First-principles data

the gas-phase dissociative ionization e⁻ + 2-C5F8 → CF3CCCF2CF2⁺ + F + 2 e⁻ (parent molecule: octafluoro-2-pentyne) was studied in B2GP-PLYP-D3(BJ)//ωB97X-D3(BJ) (remark: this method's mean absolute error is over its lab check's limit), where its minimum energy thermochemically required for the reaction at 0 K equals 14.18 eV.
Within B2GP-PLYP-D3(BJ)//ωB97X-D3(BJ), the gas-phase dissociative ionization e⁻ + AlF3(NCMe) → AlF2(NCMe)⁺ + F + 2 e⁻ (NCMe: acetonitrile) (remark: not checked against measurements) is found to have a minimum energy thermochemically required for the reaction at 0 K of 12.93 eV.
the gas-phase ion-pair formation e⁻ + SnMe3(iPr) → SnMe3⁻ + iPr⁺ + e⁻ was studied in r2SCAN-D4//ωB97X-D3(BJ) (remark: not checked against measurements), where its minimum energy thermochemically required for the reaction at 0 K equals 8.22 eV.
O⁺ fragment ion production via e⁻ + TaOF$_3$ → TaF$_3$ + O⁺ + 2e⁻ in the gas phase was studied in ωB97M-V//ωB97X-D3(BJ) (remark: not checked against measurements), where its minimum energy thermochemically required for the reaction at 0 K equals 21.55 eV.
the ionizing electron–Fe(CO) collision yielding CO⁺ + Fe + 2e in the gas phase was studied in PBE0-D3(BJ)//ωB97X-D3(BJ) (remark: not checked against measurements; a ground state's spin is unsure; the neutral has a lower form), where its minimum energy thermochemically required for the reaction at 0 K equals 14.53 eV.
Within r2SCAN-D4//ωB97X-D3(BJ), electron-impact ion-pair formation from gas-phase RuOCl$_3$ giving RuOCl$_2$⁺ and Cl⁻ (remark: not checked against measurements) is found to have a minimum energy thermochemically required for the reaction at 0 K of 8.59 eV.
Within CCSD(T)//ωB97X-D3(BJ), the gas-phase dissociative ionization e⁻ + BMe2(NCO) → BMe2 + NCO⁺ + 2 e⁻ (remark: not checked against measurements) is found to have a minimum energy thermochemically required for the reaction at 0 K of 17.54 eV.
dissociative electron ionisation of an isolated Hf(NH$_2$)$_2$ molecule into Hf(NH$_2$)⁺, neutral NH$_2$ and 2 outgoing electrons was studied in B2GP-PLYP-D3(BJ)//ωB97X-D3(BJ) (remark: not checked against measurements; the spin-orbit correction may lower a closed shell slightly too much), where its minimum energy thermochemically required for the reaction at 0 K equals 10.75 eV.
Within r2SCAN-D4//ωB97X-D3(BJ), the gas-phase ion-pair formation e⁻ + ZnEtF → ZnEt⁺ + F⁻ + e⁻ (remark: not checked against measurements) is found to have a minimum energy thermochemically required for the reaction at 0 K of 9.24 eV.
Within PBE0-D3(BJ)//ωB97X-D3(BJ), electron-impact ion-pair formation from gas-phase GeHF$_2$Cl giving GeHF$_2$⁺ and Cl⁻ (remark: not checked against measurements) is found to have a minimum energy thermochemically required for the reaction at 0 K of 9.56 eV.
Within r2SCAN-D4//ωB97X-D3(BJ), the gas-phase ion-pair formation e⁻ + W(CO)4(NCMe) → W(CO)4⁻ + MeCN⁺ + e⁻ (NCMe: acetonitrile) (remark: not checked against measurements) is found to have a minimum energy thermochemically required for the reaction at 0 K of 11.23 eV.
Within B2GP-PLYP-D3(BJ)//ωB97X-D3(BJ), the gas-phase dissociative ionization e⁻ + InMe2(CH2tBu) → InMe2 + CH2tBu⁺ (rearranged) + 2 e⁻ (remark: not checked against measurements) is found to have a minimum energy thermochemically required for the reaction at 0 K of 9.04 eV.